hydroxylated beta-phase Ga₂O₃(010) carrying 5.8 on-top OH and 5.8 bridging OH per nm², etch step *Ga + *OH + HI(g) → *Ga-I + H2O(g) (HI turning OH into H2O), periodic slab with a lateral area of 1.37 nm² | r²SCAN+rVV10 (remark: the saddle covers only a later part of the step; charges from the smooth valence density) | Bader charge on the reacting O in the TS -1.33 e | Bader charge on the reacting I in the TS -0.68 e | Bader charge on the reacting H in the TS 0.69 e
amorphous Ta2O5 with 4.7 OH per nm², reaction O-H* + O-AlMe2* → (O)2AlMe* + CH4 (later ligand exchange; following O-H* + AlMe3 → O-AlMe2* + CH4; the grafted Al is bonded to one O and one OH of the surface), 1.27 nm² cell | r²SCAN+rVV10 (remark: one patch of a glass that a learned potential made) | Bader charge on the reacting O atom in the transition state -1.37 e | Bader charge on the reacting H atom in the transition state 0.46 e | Bader charge on the reacting Al atom in the transition state 2.48 e | Bader charge on the reacting C atom in the transition state -0.64 e
hydroxylated hexagonal-phase La₂O₃ (0001) (OH coverage = 10.0 nm⁻²), reaction O-H* + O-La(iPrCp)2* → (O)2La(iPrCp)* + iPrCpH (later ligand exchange; following O-H* + La(iPrCp)3 → O-La(iPrCp)2* + iPrCpH; the grafted La is bonded to one O and two OH of the surface), 1.20 nm² slab cell | r²SCAN+rVV10 | Bader charge on the reacting O atom in the transition state -1.32 e | Bader charge on the reacting H atom in the transition state 0.31 e | Bader charge on the reacting La atom in the transition state 2.01 e
α-cristobalite SiO₂(101) surface with 4.9 single silanol groups/nm², reaction O-GaMe2* + Me2NNH2 → O-GaMe(NHNMe2)* + CH4 (co-reactant's ligand exchange; following O-H* + GaMe3 → O-GaMe2* + CH4; the grafted Ga is bonded to one O and one OH of the surface), periodic cell with a 1.63 nm² cross section | r²SCAN+rVV10 (remark: charges from the smooth valence density) | net Bader charge of the reacting O at the TS -1.49 e | net Bader charge of the reacting Ga at the TS 1.58 e | net Bader charge of the reacting C at the TS -0.54 e | net Bader charge of the reacting N at the TS -0.99 e